- (C4H6O2N2)(C4H4O4) in P-1: r²SCAN with spin–orbit coupling valence-band spin-splitting energy 0.00 meV, spin-splitting parameter α of the valence band 0.00 eV Å, conduction-electron spin splitting 0.00 meV, spin-splitting coefficient αCB 0.00 eV Å
- monoclinic Tl6Br5F in C2/m: r²SCAN with spin–orbit coupling valence-band spin-splitting energy 0.00 meV, spin-splitting parameter α of the valence band 0.00 eV Å, conduction-electron spin splitting 0.00 meV, spin-splitting coefficient αCB 0.00 eV Å
- triclinic C10H21Cl2N3OPt in P-1: r²SCAN with spin–orbit coupling valence-band spin-splitting energy 0.00 meV, spin-splitting parameter α of the valence band 0.00 eV Å, conduction-electron spin splitting 0.00 meV, spin-splitting coefficient αCB 0.00 eV Å
- triclinic C10H16O5 in P1: r²SCAN with spin–orbit coupling valence-band spin-splitting energy 1 meV, conduction-electron spin splitting 0.00 meV
- high-temperature YB3H12: r²SCAN with spin–orbit coupling valence-band spin-splitting energy 0.00 meV, spin-splitting parameter α of the valence band 0.00 eV Å, conduction-band split-off energy 0.038 eV, conduction-electron spin splitting 0.00 meV, spin-splitting coefficient αCB 0.00 eV Å
- monoclinic BiCa2LiSe4 in P2/m: r²SCAN with spin–orbit coupling valence-band spin-splitting energy 0.00 meV, spin-splitting parameter α of the valence band 0.00 eV Å, conduction-electron spin splitting 0.00 meV, spin-splitting coefficient αCB 0.00 eV Å
- hexagonal YHTe in P-6m2: r²SCAN with spin–orbit coupling valence-band spin-splitting energy 0.00 meV, conduction-electron spin splitting 3 meV, spin-splitting coefficient αCB 0.11 eV Å
- Cs2S in Pnma: r²SCAN with spin–orbit coupling valence-band spin-splitting energy 0.00 meV, spin-splitting parameter α of the valence band 0.00 eV Å, conduction-electron spin splitting 0.00 meV, spin-splitting coefficient αCB 0.00 eV Å
- monoclinic TiK2OSe2 in C2/m: r²SCAN with spin–orbit coupling valence-band spin-splitting energy 0.00 meV, spin-splitting parameter α of the valence band 0.00 eV Å, conduction-electron spin splitting 0.00 meV, spin-splitting coefficient αCB 0.00 eV Å
- orthorhombic IrTl3F6 in Immm: r²SCAN with spin–orbit coupling valence-band spin-splitting energy 0.00 meV, spin-splitting parameter α of the valence band 0.00 eV Å, conduction-electron spin splitting 0.00 meV, spin-splitting coefficient αCB 0.00 eV Å
- C12H9BrN2 in P-1: r²SCAN with spin–orbit coupling valence-band spin-splitting energy 0.00 meV, spin-splitting parameter α of the valence band 0.00 eV Å, conduction-electron spin splitting 0.00 meV, spin-splitting coefficient αCB 0.00 eV Å
- C13H15NO5S in P-1: r²SCAN with spin–orbit coupling valence-band spin-splitting energy 0.00 meV, spin-splitting parameter α of the valence band 0.00 eV Å, conduction-electron spin splitting 0.00 meV, spin-splitting coefficient αCB 0.00 eV Å